At the PBE level, Bi2O2Te (I4/mmm) shows a mean atomic volume of 20.8 Å³ per atom.
At the PBE+D3(BJ) level, a sheet of YCl shows a DOS within ~0.2 eV of E_F of 1.588 states/eV per atom.
At the PBE level, ScGdO3 (P-3m1) (4/4 superlattice) shows a calculated density of 6.477 g/cm3, an average nearest-neighbor distance of 2.225 angstrom, a unit-cell parameter a of 3.587 angstrom, a unit-cell edge length c of 23.03 angstrom, an avg. distance from Gd to its 7 NNs of 2.390 angstrom and an avg. distance from Sc to its 7 NNs of 2.274 angstrom. Experimentally, ScGdO3 (perovskite, Pnma) has a density of 6.638 g/cm³ (from unit-cell volume).
According to revPBE, L12 PtNi3 has a net magnetization of 0.60 μ_B/atom. Measurements on it find a saturation moment per atom of 0.38 μB (Cu3Au type (L1_2), ordered, annealed, ordered; extrapolated to 0 K).